Calculated properties

[r²SCAN] Y2RhGa [P4/mmm] (remark: metallic, and in good metals electrons carry most of the heat): K/G = 2.54, longitudinal wave speed cL = 4.43 km/s, shear-wave speed cs = 2.25 km/s, average sound velocity = 2.52 km/s, θ_Debye = 271 K, minimum lattice thermal conductivity = 0.64 W/(m K)
[r²SCAN] CaLa2Rh4Ga3 [P-4m2]: avg. Im ε_inter for λ from 800 to 2500 nm = 32